Calculated properties

compound & space group & theory & volume [Å³/atom] \\
\hline
trigonal GeTiO4 & P312, no. 149 & DFT-r2SCAN & 21.1 \\
rhombohedral V3Sb2 & R-3m, no. 166 & DFT-r2SCAN & 17.8 \\
Au2Ag3Cu3 & P4mm & DFT-PBEsol & 14.8 \\
monoclinic Ge2Si & C2/m, no. 12 & GFN1-xTB (tight binding) & 23.5 \\